Calculated properties

TASK run on missing Ge atom close to the HfO2/Ge(001) heterointerface, in Ge, d = 4.7 Å from interface 1 (top Ge(001) face/HfO2), site CN = 4 (Ge) (remark: one site in one model; not converged with the cell's size; the same calculation in HSE06 missed its lab check) finished: effective U for charge state 0 = 1.14 eV, effective U for charge state -1 = -0.19 eV, effective U for charge state -2 = 0.56 eV, effective U for charge state -3 = 0.32 eV
RPBE on r2SCAN geometries run on bare anatase TiO2(101), recoil ejection of O from the surface, kick 25° from the outward normal at a random open azimuth to the outermost O, which has 2 O-Ti bonds to the surface, 1.16 nm² cell at 0 K (remark: not checked against measurements) finished: energy to remove a neutral O atom to infinity without relaxation = 8.06 eV
ωB97X-D3(BJ) run on reactant complex of the gas-phase protolysis WHCp2I + HI → WCp2I2 + H2, spin singlet finished: H–H distance (bond formed in the reaction) = 1.63 Å, H–H Mayer bond order (bond formed in the reaction) = 0.05
DFT-r2SCAN run on bixbyite In2O3 (Ia-3), vacancy of In next to interstitial F, on the In site with 6 O neighbours at a mean 2.19 Å, net spin 2 μB at charge 0 and 1 μB at charge -1 (remark: the same atoms are lower as another defect; one charge is never the lowest (negative U); this method missed its lab check) finished: E(0/-1) - E_VBM = 1.37 eV, E_CBM - E(0/-1) = 0.30 eV
DFT-PBEsol run on Ag adatom on Mo(211) (remark: the same calculation in r2SCAN+rVV10 missed its lab check on barriers) finished: minimum activation energy for surface diffusion by hopping = 0.211 eV, activation energy for surface diffusion by hopping, second-lowest-barrier direction = 0.895 eV
r2SCAN on r2SCAN+rVV10 geometries run on α-cristobalite SiO2 (101) with silanol number αOH = 4.9 nm⁻² (single silanols), N atom (in CuH3N2; bonded to 2 H and N; donating an H bond to O) of the adsorbed product of the step O-Cu(hfac)* + N2H4 → O-Cu(NHNH2)* + Hhfac (earlier: Cu(hfac)2 binds at O-H and loses hfac as Hhfac), θ = 0.61 nm⁻² (remark: the product may have lower forms) finished: Bader effective charge of nitrogen in the ground state = -0.74 e, net Bader charge of the core-ionized nitrogen atom, core-hole charge included = -0.94 e, ground-state local spin moment of N = 0.23 Bohr magnetons, on-site spin magnetic moment μs of N (XPS final state, with core hole) = 0.05 Bohr magnetons, extra electrons in the adsorbate's Bader volumes with the core hole relative to the ground state (overestimate of charge transfer) = 0.19
r2SCAN+rVV10 with HSE06 band edges run on galena (lead(II) sulfide), iridium atom occupying a lead lattice site (Ir_Pb) (remark: spin-orbit coupling matters here, and is left out; less sure for a partly filled d or f shell; a charge may not be stable; this method missed its lab check) finished: E(+1/-3) - E_VBM = 0.80 eV, E_CBM - E(+1/-3) = 0.00 eV
r2SCAN on HSE06 geometries run on wurtzite ZnO (P63mc), Ag on Zn's site next to a vacancy of O, charge 0, spin 1/2, about Cs symmetry, nucleus: O with 4 Zn at 1.95 to 1.99 Å, 3.49 Å from the atom with the most spin, mean of 2 alike (remark: this charge is never the stable one) finished: nuclear quadrupole coupling constant of ¹⁷O = -0.65 MHz, net spin within the atom's Voronoi cell = 0.032 electrons